kagome potassium vanadium antimonide, In_Sb defect (3-fold site), 1 of 15 replaced by r2SCAN meta-GGA => substitution energy 0.39 eV
Ga₂PdRhLa (#119), Ag_Pd defect, 1 of 5 replaced by r2SCAN+SOC (remark: doubtful: it includes the strain energy of another functional's geometry) => substitution energy 1.47 eV